DFT results

We ran optB88-vdW on Cs2HfCl4Br2 in C2/m (remark: doubtful) and found that its hole effective mass mh* harmonically averaged over directions is 2.555 mₑ.

We ran PBEsol on orthorhombic InAl₂P₃ in Imm2 and found that its hole effective mass mh* harmonically averaged over directions is 0.320 mₑ, its GH is 40.81 GPa, its VRH Young's modulus is 104.6 GPa, its Poisson's ratio νH in the Hill approximation is 0.282 and its Vickers hardness predicted by an empirical model is 6.163 GPa.

We ran rSCAN on rhombohedral CaSrSTe in R3m and found that its calculated band gap is 1.88 eV.

We ran rev-vdW-DF2 on L12 VRh₃ (uniaxial strain ∥ [111]: +1.5%, transverse dimensions constant) and found that its calculated band gap is 0.00 eV.

We ran HSE06 on hexagonal Cd₂MnSe₃ in P6₃mc (remark: not the ground state) and found that its total magnetic moment per atom is 0.83 Bohr magnetons per atom.

We ran PET-OMAD-S (machine-learned potential) on hexagonal BaZnOTe in P6₃mc and found that its minimum optical phonon frequency ω_min at the Γ point (imaginary modes negative) is 41.41 cm-1, its lattice thermal conductivity at 300 K, averaged over x, y and z is 3.615 W/m-K, its lattice thermal conductivity perpendicular to the c axis at 300 K is 4.486 W/m-K, its phonon thermal conductivity along the c-axis at 300 K is 1.874 W/m-K and its average κL at 300 K (isotopically pure) is 3.661 W/m-K.

When rhombohedral KMgZnBO₃Br₂ in R3 is calculated with LDA+U, the atomic volume is 21.1 Å^3/atom.

We ran SevenNet-l3i5 (machine-learned potential) on In3GaS3Se3 in R3 and found that its heat of formation is -0.44 eV/atom.

When LaIrGe3 in I4mm is calculated with PET-OMAD-S (machine-learned potential), the minimum optical phonon frequency ω_min at the Γ point (imaginary modes negative) is 74.62 cm-1.

We ran r²SCAN on tetragonal YFe₂P₂ in I4/mmm and found that its density of states within about 0.2 eV of the Fermi energy is 0.364 states/eV per atom.

When tetragonal ordered Mg₀.₈Zn₀.₂Se in I4̄m2 is calculated with mBJ, the calculated minimum direct band gap is 3.615 eV.

When orthorhombic ScInO₃ in Pnma is calculated with r²SCAN, the hole effective mass mh* harmonically averaged over directions is 1.655 mₑ and the ω_max(Γ) of the simulation cell is 663.1 cm-1.